Task: estimate the PBE result for ZrN (zirconium mononitride) (No. 194) (+3% isotropic strain within the (0001) plane).
Answer: density of states within about 0.2 eV of the Fermi level 0.248 states/eV per atom

Q: What does PBEsol give for HfN (hafnium mononitride) (No. 194)?
A: The density of states within about 0.2 eV of the Fermi level is 0.256 states/eV per atom.